{"formula": "wurtzite AlN", "sg": "P63mc", "case": "O on N's site next to Zr on Al's site, charge -1, spin 1/2, about Cs symmetry, nucleus: Al with 3 N at 1.93 to 1.96 Å, 2.7 Å from the atom with the most spin", "xc": "HSE06", "²⁷Al quadrupolar coupling constant [MHz]": -10.8, "ηQ": 0.39, "Voronoi spin population of the atom [electrons]": 0.090, "s contribution to the site's PAW-sphere spin magnetisation [electrons]": -0.008, "p contribution to the site's PAW-sphere spin magnetisation [electrons]": 0.003, "d-projected spin magnetization within the atom's PAW sphere [electrons]": 0.011}
{"formula": "titanium diboride", "sg": "P6/mmm, No. 191", "case": "vacancy-assisted Sc migration, on Ti's site, paired with a vacancy of Ti, rich limits set by the pure elements or spontaneous vacancies, ignoring other compounds", "xc": "r²SCAN", "remark": "this method missed its lab check; may not be converged with the cell's size; diffusion in real samples may be far faster", "activation energy for diffusion including vacancy formation in the titanium-rich limit [eV]": 11.35, "activation energy for diffusion including vacancy formation in the boron-rich limit [eV]": 7.99}
{"formula": "aqueous hydrolysis of the silicon–nitrogen bond by H2O in silicon nitride modeled as the SiF3-NHSi(OH)3 cluster", "case": "3 further explicit waters, in pure water, associative path", "xc": "ωB97M-V/SMD//B3LYP-D4", "remark": "this method missed its lab check; no saddle was found, so a constrained structure stands in for it", "electronic energy change from the isolated reactants to the fourth TS (cleavage of the silicon–nitrogen bond) [kJ mol⁻¹]": -64.2}
{"formula": "cobalt metal", "sg": "Fm-3m, No. 225", "case": "interstitial N paired with interstitial O, 108-site supercell, 3.65 Å apart, sharing 1 host neighbour, N beside 6 Co, O beside 6 Co", "xc": "RPBE on rescaled r2SCAN geometries", "remark": "not checked against measurements", "pair binding energy (positive when binding is favorable) [eV]": -0.026}
{"formula": "β-Ga2O3", "sg": "C2/m", "case": "Ca on Ga's site next to a vacancy of O, charge +2, spin 1/2, on the Ga site with 4 O at a mean 1.84 Å and the O site with 3 Ga at a mean 1.91 Å, about C1 symmetry, nucleus: O with 3 Ga at 1.85 to 1.99 Å, 2.58 Å from the atom with the most spin", "xc": "r2SCAN on HSE06 geometries", "remark": "in a test radical the isotropic part was over 25% off the all-electron value", "isotropic ¹⁷O HFCC [MHz]": -32.4, "axial component of the ¹⁷O hyperfine tensor, (A∥ − A_iso)/2 [MHz]": -25.7}
{"formula": "α-cristobalite SiO2(101) surface with 4.9 single silanol groups/nm²", "case": "reaction Mg-O-H* + AlMe3 → Mg-O-AlMe2* + CH4 (next cycle's ligand exchange; following O-H* + MgCp2 → O-Mg(C5H5)* + CpH and then O-Mg(C5H5)* + H2O → O-Mg(OH)* + CpH; the grafted Mg is bonded to two O and one OH of the surface), 1.63 nm² cell", "xc": "r2SCAN+rVV10", "remark": "not checked against measurements; includes a rearrangement of the surface; other bonds change too; the reference surface relaxed to a lower form; the starting fragment isn't quite the equation's; the surface rearranged as it relaxed", "adsorption energy prior to reaction (negative values indicate binding) [eV]": -1.56}
{"formula": "diamond cubic Si", "sg": "Fd-3m", "case": "Au on Si's site next to interstitial Cr, net spin 2 μB at charge +1 and 3 μB at charge 0", "xc": "DD-r2SCAN", "remark": "may be a broken-symmetry spin state; such values missed their lab check", "vertical emission energy for radiative capture of an electron by the defect in charge state +1 [eV]": 0.82, "E_opt (vertical), electron photoionization to the conduction band from charge 0 [eV]": 0.97, "vertical transition energy for radiative hole capture, initial charge state 0 [eV]": 0.18, "E_abs for hole photoemission to the valence band from q = +1 (vertical) [eV]": 0.33}
{"formula": "amorphous Ga-Zn mixed oxide with a molar Ga-to-Zn ratio of 1:5", "case": "O atom (bonded to 4 Zn; 3.02 Å from the defect) at an O vacancy (charge 0; the missing O was bonded to 1 Ga and 2 Zn; nearest metals Ga at 1.5 Å, Zn at 1.5 Å, Zn at 2.2 Å, Zn at 3.2 Å and Zn at 3.6 Å)", "xc": "r²SCAN", "remark": "not checked against measurements; a learned potential made the glass; with the core hole its sign may differ", "O 1s binding energy shift in the initial-state approximation, relative to the O mean in the pristine film [eV]": 0.08, "initial-state ΔBE(O 1s) vs. the same atom without the defect [eV]": 0.33}
{"formula": "CuAu-type InGaAs2", "case": "As-on-Ga antisite, net spin 0 μB at charge +2 and 1 μB at charge +1", "xc": "DD-r2SCAN", "remark": "such values missed their lab check", "energy released on relaxing charge state +2 from the equilibrium geometry of charge state +1 to its own [eV]": 0.17, "HR factor, q = +2, starting at the q = +1 geometry": 9.5, "1D effective phonon energy ħΩ, charge +2, +2/+1 CCD [meV]": 17, "energy released on relaxing charge state +1 from the equilibrium geometry of charge state +2 to its own [eV]": 0.17, "HR factor, q = +1, starting at the q = +2 geometry": 9.9, "1D effective phonon energy ħΩ, charge +1, +2/+1 CCD [meV]": 17}
{"formula": "H-covered Ge(001)-2×1", "case": "reaction SiH4(g) + H* → SiH3* + H2(g) (exchange with a surface group; the molecule's Si atom gives one of its own H atoms to the leaving group, and takes the surface's) at a surface Sn atom next to Ge, 2.56 nm² cell", "xc": "transition-state theory on HSE06-D3(BJ)//r2SCAN+rVV10", "remark": "not checked against measurements; a lower path may exist", "lg(r/s⁻¹) per free surface site, gas → TS, 1 Torr, 300 °C": -13.4, "lg(r/s⁻¹) per free surface site, gas → TS, 1 Torr, 400 °C": -10.5, "lg(r/s⁻¹) per free surface site, gas → TS, 1 Torr, 500 °C": -8.4, "log10 k_ads→TS (k in s⁻¹) at 300 °C": -6.7, "log10 k_ads→TS (k in s⁻¹) at 400 °C": -3.6, "log10 k_ads→TS (k in s⁻¹) at 500 °C": -1.3}
{"formula": "β-Si3N4", "sg": "P63/m", "case": "vacancy of N next to interstitial H, on the N site with 3 Si neighbours at a mean 1.73 Å, net spin 1 μB at charge +1 and 0 μB at charge 0, in a metastable form at charge +1", "xc": "HSE06", "remark": "one charge is never the lowest (negative U)", "charge-state transition level (0/+) referenced to the VBM [eV]": 0.77, "charge-state transition level (0/+) under the CBM [eV]": 5.00}
{"formula": "wurtzite AlN co-doped with Mg (16.7% of cation sites) and Si (16.7% of cation sites)", "case": "(0001) film at -1% biaxial strain, one quasi-random Al32Mg8Si8N48 cell, uniform polarization reversal through the layered hexagonal structure", "xc": "r2SCAN+rVV10", "VTS per cation [Å³]": 18.69, "axial ratio c/a at the transition state": 1.470, "calculated electronic band gap (at the transition state) [eV]": 3.6}
{"formula": "HfO2", "sg": "Pca21", "case": "Ta on Hf's site next to Y on Hf's site, in its lowest form at each charge", "xc": "r²SCAN", "remark": "not checked against measurements", "relaxation volume of the defect with charge -1, electron chemical potential at the VBM [Å³]": 6.2, "relaxation volume at charge -1, Fermi level at the bottom of the conduction band [Å³]": 4.4}
{"formula": "In-Ga-Zn oxide (amorphous, 3:2:1 metal atomic ratio)", "case": "Zn atom (bonded to 4 O; 3.75 Å from the defect) at interstitial H (charge -1; as H on metal; nearest metals Ga at 1.5 Å, In at 2.3 Å, Ga at 3.4 Å, Ga at 3.7 Å and Zn at 3.8 Å)", "xc": "LAK on r2SCAN geometries", "remark": "such values missed their lab check; a learned potential made the glass; usually not the lowest form at this charge; includes a lasting rearrangement of the glass", "⁶⁷Zn C_Q [MHz]": -16.0}
{"formula": "reaction HCOOH* → HCO* + OH* on Mo(110) precovered with 1.1 PhMe per nm²", "case": "1.75 nm² cell", "xc": "harmonic transition-state theory on optB88-vdW//rev-vdW-DF2", "remark": "the same calculation in rev-vdW-DF2 missed its lab check on clean surfaces' barriers", "log10(kf/s⁻¹) at 200 °C": 10.5, "log10(kf/s⁻¹) at 300 °C": 11.0, "log10(kf/s⁻¹) at 400 °C": 11.4, "lg(k_rev/s⁻¹) at 300 °C, site-normalised, unit coverages": -2.5}
{"formula": "cubic Sc2O3", "sg": "Ia-3", "case": "N on O's site next to N on O's site, charge +2, C2 symmetry, atom: one of the defect's two N, with 1 N and 3 Sc as neighbours", "xc": "r²SCAN", "single-atom spring constant k_max along the stiffest direction with all other atoms clamped [eV/Å²]": 56.5, "intermediate principal value of the onsite force-constant tensor Φii (all other atoms clamped) [eV/Å²]": 9.89, "on-site force constant along the softest direction (all other atoms fixed) [eV/Å²]": 3.75}
{"formula": "bare a-InGaZnO4 surface", "case": "F atom (in ClF2; bonded to Cl) of reacted ClF3 (split into ClF2 (on In and O) and F (on Zn)), coverage 0.86 per nm²", "xc": "r2SCAN ΔSCF on r2SCAN+rVV10 geometries", "remark": "not checked against measurements; one small patch, and a learned potential made the glass; other products may be lower", "initial-state contribution to the F 1s core-level shift relative to F bonded to Cl in gaseous ClF3, a mean over 3 such atoms [eV]": 0.92}
{"formula": "a shorted capacitor of polar (Pca21) HfO2 (001) between Mo(110) electrodes", "case": "8 cation planes thick, bcc Mo strained to fit the film, abrupt single-domain model, polarization counted from cubic fluorite, with 1/2 H added for each outermost cation at its top interface, polarized away from the top interface, planes counted from the interface that the polarization points away from", "xc": "r2SCAN+rVV10", "remark": "not checked against measurements", "out-of-plane polar cation–anion displacement δz in cation plane 2 [Å]": 0.30, "out-of-plane polar cation–anion displacement δz in cation plane 3 [Å]": 0.31, "out-of-plane polar cation–anion displacement δz in cation plane 4 [Å]": 0.31, "out-of-plane polar cation–anion displacement δz in cation plane 5 [Å]": 0.31, "out-of-plane polar cation–anion displacement δz in cation plane 6 [Å]": 0.32, "out-of-plane polar cation–anion displacement δz in cation plane 7 [Å]": 0.32}
{"formula": "clean Si(001)-2×1, with its top layer of Sb", "case": "neutral Te atom on Si's site, 2.36 nm² cell", "xc": "r2SCAN+rVV10", "remark": "this method missed its lab check", "segregation energy from layer 9 to layer 2, negative if favorable [eV]": -0.78, "segregation energy from layer 9 to layer 3 (between dimer rows), negative if favorable [eV]": -0.03, "layer-9-to-layer-4 segregation energy, beneath-dimer-row position, negative values favour segregation [eV]": 0.23, "E(layer 6) − E(layer 9) [eV]": -0.04}
{"formula": "La2O3(0001) (hexagonal, hydroxylated, 10.0 OH/nm²)", "case": "Cl atom (bonded to 3 La of the surface; accepting an H bond from O) of reacted SiHCl3 (split into Cl2HSi (on O) and Cl (on La)), coverage 0.83 per nm²", "xc": "r2SCAN ΔSCF on r2SCAN+rVV10 geometries", "remark": "not checked against measurements; one of several forms of this termination; the surface is metastable, as it has a lower form; other products may be lower", "initial-state contribution to the chlorine 2p3/2 chemical shift from chlorine bonded to silicon in SiHCl3 vapour [eV]": -3.26}
{"formula": "4H-SiC", "sg": "P63mc", "case": "Ca on Si's site, 4H polytype, charge 0, spin 1, on the quasi-cubic site of Si, about Cs symmetry, nucleus: Si with 4 C at 1.87 to 1.89 Å, 4.49 Å from the atom with the most spin, mean of 2 alike", "xc": "DD-PBE0 on HSE06 geometries", "remark": "the isotropic part lacks core polarization", "isotropic HFCC of ²⁹Si [MHz]": -4.45, "A_dip(²⁹Si) (A∥ = A_iso + 2A_dip) [MHz]": -1.02}
{"formula": "HCOOH* + Cl* → HCOO* + HCl* on Ru(0001) predosed to 5.9 Cl per nm²", "case": "1.02 nm² cell", "xc": "r2SCAN+rVV10//rev-vdW-DF2", "remark": "the same calculation in rev-vdW-DF2 missed its lab check on clean surfaces' barriers; the saddle is mainly another motion than the bond's breaking", "transition-state energy relative to the separately adsorbed reactants [eV]": 0.89, "reverse activation energy relative to the separately adsorbed products [eV]": 0.61, "transition-state destabilization relative to the clean surface, both energies referenced to the gas (positive = less stable) [eV]": 0.70}
{"formula": "amorphous phase of TiO2", "case": "reaction Ti-O + HCl → Ti-Cl + H-O of one molecule with one Ti-O bond, at one 1.92 Å bond picked for a low transition state, with the attacked Ti bonded to 5 O, and the leaving O to 3 Ti at angles of 101° and 131° to the bond", "xc": "r2SCAN+rVV10", "remark": "barely checked against measurements; a learned potential made the glass; probably about 0.2 eV too low, to judge by coupled cluster on molecules; the search is unsure in glasses with a metal; next to no barrier is left with zero-point energy; the attacked bond doesn't fully break", "Ea (from the molecule's lowest state next to the bond) [eV]": 0.02}
{"formula": "dinickel silicide", "sg": "Pnma, No. 62", "case": "neutral Ni monovacancy, rich limits set by the pure elements or spontaneous vacancies, ignoring other compounds", "xc": "PBEsol on r2SCAN geometries", "remark": "not checked against measurements", "defect formation energy (Ni-rich) [eV]": 1.26, "defect formation energy (Si-rich) [eV]": 0.32}
{"formula": "gaseous P(NH2)", "case": "name: amidophosphorus", "xc": "binary-encounter-Bethe (BEB) theory on G0W0 levels//ωB97X-D3(BJ)", "remark": "not checked against measurements; a ground state's spin is unsure", "electron ionization (EI) cross-section peak energy [eV]": 63}
{"formula": "reaction Rh(Me-amd)(CO)2* → Rh(CO)2* + Me-amd* on Rh(111) precovered with 11.4 Al per nm²", "case": "1.57 nm² cell, Me-amd: N,N'-dimethylacetamidinate", "xc": "harmonic transition-state theory on optB88-vdW//rev-vdW-DF2", "remark": "the same calculation in rev-vdW-DF2 missed its lab check on clean surfaces' barriers; the layer has a lower arrangement that the search missed; the surface itself rearranges; the search may have missed a lower arrangement of the layer; no saddle, as the path falls straight to the products; may be too fast, as any rise to the separated fragments isn't counted", "log₁₀ of the surface reaction probability per collision from the gas phase at 300 °C": 0.0}
{"formula": "unfunctionalized MgO(100)", "case": "ordered monolayer of the amine C8H19N (R-NH2 → RNH2*, R = octyl), 4.55 molecules per nm², 2 per cell", "xc": "optB88-vdW on rev-vdW-DF2 geometries", "remark": "not checked against measurements", "per-molecule reaction energy ΔEr (from the uncoated surface and gaseous reactant, ΔEr < 0 favorable) [eV]": -1.56}
{"formula": "amorphous In-Zn mixed oxide with a molar In-to-Zn ratio of 1:2", "case": "O atom (bonded to 2 In and 3 Zn at 2.07 to 2.31 Å), defect-free, quenched sample 4", "xc": "HSE06 on r2SCAN geometries", "remark": "such values missed their lab check; a learned potential made the glass", "electric quadrupole coupling constant C_Q of the O-17 nucleus [MHz]": 2.70}
{"formula": "Si–H bond of the SiGe model cluster Si(GeH3)3–H oxidized by aqueous H2O2 in the presence of NH3", "case": "3 further explicit waters, etchant at 1 mol/L, its parts already together, multistep oxidation", "xc": "ωB97M-V/SMD//B3LYP-D4", "remark": "this method missed its lab check; probably too high, as this functional overestimates saddles with a long O-O bond", "ΔG‡ of TS2 for H transfer with O–H formation, Si–H cleavage and O–O cleavage at 25 °C, measured from the separated reactants [kJ mol⁻¹]": 121.5}
{"formula": "monoclinic ZrO2", "sg": "P21/c", "case": "Cl on O's site next to Nb on Zr's site, in its lowest form at each charge", "xc": "HSE06", "remark": "not checked against measurements", "relaxation volume of the defect with charge +1, electron chemical potential at the VBM [Å³]": 2.1, "relaxation volume at charge +1, Fermi level at the bottom of the conduction band [Å³]": 1.5}
{"formula": "amorphous-phase AlOF", "case": "ligand transfer F* + SiBr4 → Br* + SiFBr3, which hands Br to a top Al atom (originally bonded to 4 F and 2 O), 1.39 nm² cell", "xc": "rev-vdW-DF2//r2SCAN+rVV10", "remark": "not checked against measurements; one site of one small amorphous model; the starting site has a lower form", "pre-reaction adsorption energy, negative for a bound state [eV]": -0.55, "energy of the separated products relative to the separated reactants [eV]": -0.12, "ΔE_rxn (separated reactants → adsorbed products, before desorption) [eV]": 0.18}
{"formula": "intermetallic Ni2AuSn4", "sg": "R-3m, No. 166", "case": "(10-10) top surface, current along [-12-10], single crystal with fully diffuse surfaces", "xc": "r2SCAN + a Boltzmann size-effect model", "remark": "not checked against measurements; its bulk resistivity comes from a calculation that missed its lab check", "resistivity of a 5 nm wide square wire at 295 K [micro-ohm cm]": 29.6, "resistivity of a 10 nm wide square wire at 295 K [micro-ohm cm]": 18.6, "resistivity of a 20 nm wide square wire at 295 K [micro-ohm cm]": 13.1}